| compound | symmetry | system | functional | remark | d(Ca–Si) for the 2 closest Si neighboring Ca or its starting site [Å] | Ca–Si bond-stretching force constant k (2 closest Si among the neighbours of Ca and of its original site) [eV/Å²] | d(Ca–C) for the 4 closest C neighboring Ca or its starting site [Å] | Ca–C bond-stretching force constant k (4 closest C among the neighbours of Ca and of its original site) [eV/Å²] | distance r(Ca–Si) to the 3rd–4th nearest Si (counting atoms neighbouring Ca or its initial position) [Å] | Ca–Si stretching force constant for the 3rd to 4th nearest Si among the neighbors of Ca and of its initial site [eV/Å²] |
|---|---|---|---|---|---|---|---|---|---|---|
| 3C-silicon carbide | F-43m | Ca atom occupying a C lattice site (CaC), charge +2, Ca relaxed off the site | PBEsol | from a small supercell, whose images affect the defect strongly | 2.43 | 10.8 | 2.53 | 1.8 | 2.73 | 5.8 |